Computed values

CHGNet 0.3.0 (machine-learned potential) predicts that WZ GaAs has an elastic constant C11 of 25.78 GPa, an elastic constant C12 of 25.69 GPa, an elastic constant C13 of 32.23 GPa, an elastic constant C33 of 46.07 GPa and an elastic constant C44 of -2.88 GPa.

LDA gives Ge₅Si₃ (#160) (+3% (0001) biaxial strain, out-of-plane dimension fixed) a mean in-plane stress, positive in tension of 5.410 GPa.

r2SCAN gives FeNi₂Ge (#123) (-2% equibiaxial strain in (001)) (remark: not the ground state) a net moment of 0.77 μB per atom.

PBEsol gives Sr2TiRuO6 (P4/mmm) (-1.5% biaxial strain in the (001) plane) a density of states within about 0.2 eV of the Fermi level of 0.318 states/eV per atom, an energy relative to the unstrained cell of 7.577 meV/atom and a mean in-plane stress, positive in tension of -6.847 GPa.